Simulation summary

monoclinic hafnia (P21/c, #14), N–N complex (N(O)–N(O)), charge -1, spin 1/2, on the O site with 4 Hf at a mean 2.20 Å and the O site with 4 Hf at a mean 2.20 Å, about Ci symmetry, nucleus: Hf with 6 O at 2.04 to 2.26 Å and 1 N at 2.17 Å, 2.17 Å from the atom with the most spin, mean of 2 alike by PBEsol on HSE06 geometries (remark: this charge is never the stable one; the isotropic part lacks core polarization) → A_iso(¹⁷⁷Hf) 12.2 MHz, ¹⁷⁷Hf anisotropic hyperfine parameter b (A∥ = a + 2b) 2.17 MHz